{"formula": "Mg3(BO3)(OH)3", "sg": "P6_3/m", "xc": "r²SCAN", "mean onsite force constant of the magnesium atoms [N/m]": 179, "mean onsite force constant of the hydrogen atoms [N/m]": 289, "mean onsite force constant of the boron atoms [N/m]": 602, "mean onsite force constant of the oxygen atoms [N/m]": 359}
{"formula": "MnInO3", "sg": "P6_3/mmc", "xc": "r²SCAN+U and PBEsol+U", "max. polar LO freq. [cm⁻¹]": 677}